Calculated properties

Task: estimate the r²SCAN result for Zr2AgZn16 (R3m).
Answer: shortest Zn–Zn distance 2.46 Å, closest Ag–Zn contact distance 2.64 Å and closest Zr–Zn contact distance 2.92 Å

Task: estimate the r²SCAN result for Ra2Eu(BO3)2 (C2/m).
Answer: saturation magnetisation μ_0M_s 0.48 T and spin polarization P at the Fermi energy 93 %

Q: What does r²SCAN+U give for Bi2NiTcO6 (P21/c)?
A: The total magnetic moment per atom is 0.1 μB per atom.

Q: What does r²SCAN give for LaY2MgCo (P4/mmm)?
A: The ε″ (interband, 0.5 eV) is 69, the ε″ (interband, 0.75 eV) is 56, the ε″ (interband, 1 eV) is 36, the ε″ (interband, 1.25 eV) is 23, the ε″ (interband, 1.5 eV) is 22 and the ε″ (interband, 2 eV) is 14.